Calculated properties

W on Ga's site with added H near the interface of amorphous SiO2 on amorphous InGaZnO4, 0.3 Å into the amorphous InGaZnO4 from interface 1 by DFT (r2SCAN) (remark: one site in one model; one charge is only metastable; the glass itself may hold the carrier; the passivant doesn't stay bonded at the defect; includes a wider rearrangement of the stack; not checked against measurements) => ε(+1/0) − E_VBM, a-InGaZnO4 2.39 eV
oxygen vacancy with incorporated sulfur near the interface between amorphous HfO2 and the amorphous InGaZnO4 beneath it, within non-crystalline InGaZnO4, 0.8 Å from interface no. 1 by DFT (r2SCAN) (remark: one site in one model; the glass itself may hold the carrier; the passivant doesn't stay bonded at the defect; includes a wider rearrangement of the stack; an unsure charge correction; the same calculation in HSE06 missed its lab check) => ε(+6/+4) − E_VBM, a-InGaZnO4 0.72 eV
O-site N near the a-Al2O3/a-InGaZnO4 interface, site in the amorphous InGaZnO4 film, 0.6 Å off interface 2, bonds to 1 aluminum, 1 gallium and 1 indium by TASK (remark: one site in one model; a metastable level in HSE06; includes a wider rearrangement of the stack; not converged with the cell's size; an unsure charge correction; its depth differs with its charge; the same calculation in HSE06 missed its lab check) => ε(+5/+4) − E_VBM, a-InGaZnO4 1.45 eV, ε(+4/+3) − E_VBM, a-InGaZnO4 1.35 eV